{"compound": "CaPd2Ag4", "space_group": "I4/mmm, tetragonal", "method": "AM05", "calculated band gap [eV]": 0.00}
{"compound": "K2MnCl4Br2", "space_group": "I4/mmm, tetragonal", "system": "ε_biax = -1.2% in the (001) plane", "method": "DFT-LDA", "net spin moment [Bohr magnetons per atom]": 0.33}
{"compound": "Hg5Se2Te3", "space_group": "R3m, rhombohedral", "method": "DFT (r2SCAN)", "wavenumber of the lowest-lying optical phonon at the Brillouin zone centre (negative if imaginary) [1/cm]": 15.35}
{"compound": "Ba2GaTaO6", "space_group": "P4/mmm", "method": "PET-OMAD-S (machine-learned potential)", "isotropic shear modulus μ (Hill approximation) [GPa]": 97.01, "polycrystalline Young's modulus (Hill) [GPa]": 240.2, "C11 [GPa]": 312.8, "C12 [GPa]": 97.13, "C13 [GPa]": 95.32, "C33 [GPa]": 203.1}
{"compound": "CsCl-type RuGa", "method": "DFT (PBEsol)", "bulk elastic modulus [GPa]": 228}
{"compound": "As4Te3SeCl4", "space_group": "P1, triclinic", "method": "HSE06+D3(BJ)", "average volume per atom [Å^3/atom]": 25.2}
{"compound": "Sr2Cu3Sn", "space_group": "R-3m", "method": "hybrid DFT (HSE06)", "D(E) averaged from about 0.2 eV below to about 0.2 eV above E_F [states/eV per atom]": 0.431}
{"compound": "LiRh2NiC", "space_group": "P4/mmm, tetragonal", "method": "DFT (PBEsol)", "wavenumber of the lowest-lying optical phonon at the Brillouin zone centre (negative if imaginary) [1/cm]": 11.77}
{"compound": "Cd2Hg3Te5", "space_group": "R3m, rhombohedral", "system": "ε_biax = -2% in the (0001) plane", "method": "DFT (PBEsol)", "average volume per atom [Å^3/atom]": 33.6}
{"compound": "TiMoTe4", "space_group": "P-6m2", "method": "DFT (r2SCAN)", "remark": "doubtful: it includes the strain energy of another functional's geometry", "ΔH_f [eV atom⁻¹]": -0.50}
{"compound": "InAl3N2P2", "space_group": "P3m1, trigonal", "method": "MACE-MPA-0 (machine-learned potential)", "wavenumber of the lowest-lying optical phonon at the Brillouin zone centre (negative if imaginary) [1/cm]": 73.29}
{"compound": "Ba2PtO4", "space_group": "Pbam", "method": "optB86b-vdW", "average volume per atom [Å^3/atom]": 16.1}
{"compound": "HfV2C3", "space_group": "P-3m1, trigonal", "method": "BEEF-vdW", "D(E) averaged from about 0.2 eV below to about 0.2 eV above E_F [states/eV per atom]": 0.401}
{"compound": "VF2Cl2", "space_group": "P2/c", "method": "DFT (r2SCAN)", "net spin moment [Bohr magnetons per atom]": 0.20}
{"compound": "Be3Zn3S5Se", "space_group": "P3m1, trigonal", "system": "biaxially strained by +2% in the (0001) plane, cell otherwise fixed", "method": "hybrid DFT (HSE06)", "calculated E_g^dir [eV]": 3.359}
{"compound": "HfAlC2", "space_group": "P4/mmm, tetragonal", "system": "+1.2% axial strain in the [001] direction", "method": "SCAN", "average volume per atom [Å^3/atom]": 11.3}